bare TiN(100) surface, reaction Ru(chd)(CO)3 → Ru(chd)(CO)2* + CO* (Ru(chd)(CO)3 = tricarbonyl(1,3-cyclohexadiene)ruthenium) at a full inhibitor layer of acetylacetone (enol) (bound by Hacac → C5H7O2* + ½ H2; 3.4 per nm²), cell footprint 1.78 nm², gas pressure set to 10 Pa / transition-state theory on rev-vdW-DF2//r²SCAN+rVV10 (remark: not checked against measurements; from a constrained structure, not a true saddle; its electronic state is in doubt; with estimated vibrations) / Arrhenius activation energy of the reaction from the adsorbed state at 250 °C 3.45 eV / log10 of the first-order rate constant for reaction of the adsorbed species, in s⁻¹, at 250 °C -21.9
pristine Ru(0001), reaction AlMe2(OiPr) → AlMe(OiPr)* + Me* (AlMe2(OiPr) = isopropoxodimethylaluminium) at a full inhibitor layer of bis(dimethylamino)dimethylsilane (bound by SiMe2(NMe2)2 → SiC6H17N2* + ½ H2; 1.9 per nm²), cell footprint 1.57 nm², gas pressure set to 10 Pa / transition-state theory on r²SCAN+rVV10 (remark: not checked against measurements; from a constrained structure, not a true saddle; the inhibitors move aside, over an unknown barrier; the top may be a constrained point on the way into the layer; with estimated vibrations) / Arrhenius activation energy of the reaction from the adsorbed state at 250 °C 0.72 eV / log10(A / s⁻¹) for the reaction from the adsorbed state at 250 °C 13.1 / log10 of the first-order rate constant for reaction of the adsorbed species, in s⁻¹, at 250 °C 6.1 / log10 of the reverse rate constant in s⁻¹ at 250 °C 6.5 / log10(forward TOF / s⁻¹) at 250 °C, without the back reaction 3.0
2×1-reconstructed Si(100) with both atoms of each dimer terminated by one H apiece, reaction PH2(tBu) → PH(tBu)* + H* (opening one of the surface's Si-Si bonds; PH2(tBu) = (tert-butyl)phosphine), cell footprint 1.18 nm², gas pressure set to 10 Pa / transition-state theory on rev-vdW-DF2//r²SCAN+rVV10 (remark: this method missed its lab check on sticking probabilities) / Arrhenius activation energy of the reaction from the adsorbed state at 250 °C 1.05 eV / log10 of the first-order rate constant for reaction of the adsorbed species, in s⁻¹, at 250 °C 2.0 / log10 of the reverse rate constant in s⁻¹ at 250 °C 1.1 / log10(forward TOF / s⁻¹) at 250 °C, without the back reaction -7.7
hydroxylated wurtzite ZnO(0001), with 5.6 bridging OH per nm², reaction O-H* + RuO4 → O-RuO3(OH)*, 1.08 nm² cell, gas at 10 Pa / transition-state theory on rev-vdW-DF2//r²SCAN+rVV10 (remark: this method missed its lab check on sticking probabilities; a higher saddle may lie on the way; includes a rearrangement of the surface; the path was followed in a higher electronic state; the polar slab has an unscreened field) / Arrhenius activation energy of the reaction from the adsorbed state at 250 °C 0.28 eV / log10 of the first-order rate constant for reaction of the adsorbed species, in s⁻¹, at 250 °C 10.0 / log10(forward TOF / s⁻¹) at 250 °C, without the back reaction 4.2
amorphous Al2O3 surface with an OH density of 7.2 nm⁻², reaction O-H* + SiH4 → O-SiH3* + H2, cell footprint 1.11 nm², gas pressure set to 10 Pa / transition-state theory on ωB97M-V//r²SCAN+rVV10 (remark: r2SCAN+rVV10 missed its lab check on sticking probabilities; a higher saddle may lie on the way; an unconfirmed saddle; an upper limit; from a constrained structure, not a true saddle; includes a surface proton's move; one patch of a glass that a learned potential made; other bonds change too; the slab has a lower form) / Arrhenius activation energy of the reaction from the adsorbed state at 250 °C 0.93 eV / log10 of the first-order rate constant for reaction of the adsorbed species, in s⁻¹, at 250 °C 2.6
pristine W(110), reaction SiH3(NiPr2) → SiH2(NiPr2)* + H* (SiH3(NiPr2) = (diisopropylamino)silane) at a full inhibitor layer of butanethiol (bound by BuSH → C4H9* + S* + ½ H2; 2.7 per nm²), cell footprint 1.48 nm², gas pressure set to 10 Pa / transition-state theory on optB88-vdW//r²SCAN+rVV10 (remark: not checked against measurements; a higher saddle may lie on the way; the inhibitors move aside, over an unknown barrier; with estimated vibrations) / Arrhenius activation energy of the reaction from the adsorbed state at 250 °C 0.12 eV / log10 of the first-order rate constant for reaction of the adsorbed species, in s⁻¹, at 250 °C 11.9 / log10 of the reverse rate constant in s⁻¹ at 250 °C 4.6 / log10 γ (γ = reaction probability per collision) at 250 °C 0.0
amorphous SiO2 surface with an OH density of 4.1 nm⁻², reaction O-H* + SiPh(OMe)3 → O-SiPh(OMe)2* + MeOH (SiPh(OMe)3 = trimethoxy(phenyl)silane), cell footprint 1.45 nm², gas pressure set to 10 Pa / transition-state theory on optB88-vdW//r²SCAN+rVV10 (remark: r2SCAN+rVV10 missed its lab check on sticking probabilities; one patch of a glass that a learned potential made; the slab has a lower form) / Arrhenius activation energy of the reaction from the adsorbed state at 250 °C 1.30 eV / log10 of the first-order rate constant for reaction of the adsorbed species, in s⁻¹, at 250 °C -1.7 / log10 of the reverse rate constant in s⁻¹ at 250 °C -1.4 / log10 γ (γ = reaction probability per collision) at 250 °C -5.7
amorphous Ta2O5 surface with an OH density of 4.7 nm⁻², reaction [C4H9O3P]H* + HfCl4 → [C4H9O3P]HfCl3* + HCl at a full inhibitor layer of butylphosphonic acid (bound by BuPO3H2 + OH* → PC4H10O3* + H2O; 4.7 per nm²), less one molecule per cell,, cell footprint 1.27 nm², gas pressure set to 10 Pa / transition-state theory on ωB97M-V//r²SCAN+rVV10 (remark: not checked against measurements; from a constrained structure, not a true saddle; one patch of a glass that a learned potential made; the products lie above the transition state; the reference layer relaxed to a lower form; the slab has a lower form; with estimated vibrations) / Arrhenius activation energy of the reaction from the adsorbed state at 250 °C 0.71 eV / log10 of the first-order rate constant for reaction of the adsorbed species, in s⁻¹, at 250 °C 6.3 / log10 γ (γ = reaction probability per collision) at 250 °C 0.0
a-Si3N4 slab terminated by NH2 (4.3 nm⁻²) and NH (4.3 nm⁻²), reaction N-H* + HfCpCl3 → N-Hf(C5H5)Cl2* + HCl (HfCpCl3 = trichloro(cyclopentadienyl)hafnium) at a full inhibitor layer of acetic acid (bound by AcOH + NH2* → C2H3O2* + NH3; 4.3 per nm²), less one molecule per cell,, cell footprint 1.16 nm², gas pressure set to 10 Pa / transition-state theory on optB88-vdW//r²SCAN+rVV10 (remark: not checked against measurements; its edge-sharing tetrahedra may be unusually reactive; one patch of a glass that a learned potential made; the slab has a lower form; with estimated vibrations) / Arrhenius activation energy of the reaction from the adsorbed state at 250 °C 1.59 eV / log10 of the first-order rate constant for reaction of the adsorbed species, in s⁻¹, at 250 °C -2.2 / log10 γ (γ = reaction probability per collision) at 250 °C -9.2
amorphous TiO2 surface with an OH density of 4.1 nm⁻², reaction O-H* + MoCl5 → O-MoCl4* + HCl at a full inhibitor layer of trimethoxy(propyl)silane (bound by Si(nPr)(OMe)3 + H* → SiC5H13O2* + CH4O; 2.0 per nm²), cell footprint 1.46 nm², gas pressure set to 10 Pa / transition-state theory on r²SCAN+rVV10 (remark: not checked against measurements; from a constrained structure, not a true saddle; one patch of a glass that a learned potential made; with estimated vibrations) / Arrhenius activation energy of the reaction from the adsorbed state at 400 °C 0.86 eV / log10(A / s⁻¹) for the reaction from the adsorbed state at 400 °C 11.2 / log10 of the first-order rate constant for reaction of the adsorbed species, in s⁻¹, at 400 °C 4.7 / log10 γ (γ = reaction probability per collision) at 400 °C -7.0
amorphous HfO2 with 6.7 OH per nm², reaction Hf(NMe2)4 → HfC8H24N4(H)* (in which the surface's O-H bond parts, with what it took from the surface in brackets; Hf(NMe2)4 = tetrakis(dimethylamido)hafnium) at a full inhibitor layer of 2,2,6,6-tetramethyl-3,5-heptanedione (enol) (bound by Hthd + OH* → C11H19O2* + H2O; 1.7 per nm²), 1.19 nm² cell, gas at 10 Pa / transition-state theory on HSE06-D3(BJ)//r²SCAN+rVV10 (remark: not checked against measurements; one patch of a glass that a learned potential made; with estimated vibrations) / Arrhenius activation energy of the reaction from the adsorbed state at 250 °C 1.68 eV / log10 of the first-order rate constant for reaction of the adsorbed species, in s⁻¹, at 250 °C -6.2 / log10 of the reverse rate constant in s⁻¹ at 250 °C 1.9 / log10(forward TOF / s⁻¹) at 250 °C, without the back reaction -15.6
bare Mo(110), reaction Mo(CO)6 → Mo(CO)6* (between the inhibitors) at a full inhibitor layer of butylamine (bound by BuNH2 → C4H10N* + ½ H2; 5.9 per nm²), less one molecule per cell,, 1.54 nm² cell, gas at 10 Pa / transition-state theory on rev-vdW-DF2//r²SCAN+rVV10 (remark: not checked against measurements; from a constrained structure, not a true saddle; its electronic state is in doubt; the top may be a constrained point on the way into the layer; with estimated vibrations) / Arrhenius activation energy of the reaction from the adsorbed state at 250 °C 1.69 eV / log10 of the first-order rate constant for reaction of the adsorbed species, in s⁻¹, at 250 °C -6.9